How well do first-principles methods describe YFeCo3B (P6/mmm)?

Lattice constant c. Calculations give 6.784 Å with DFT (PBE) and 6.777 Å with r2SCAN meta-GGA. Experiment gives 6.859 Å (CeCo4B type, 298 K).

Lattice constant a. Calculations give 5.039 Å with r2SCAN meta-GGA and 5.05 Å with DFT (PBE). Measurements give 5.066 Å (CeCo4B type, 298 K).

Net moment. Calculations give 0.751 μB/atom with DFT (PBE) and 0 μB/atom with r2SCAN meta-GGA. In the lab it is 0.717 μB (saturation moment per atom).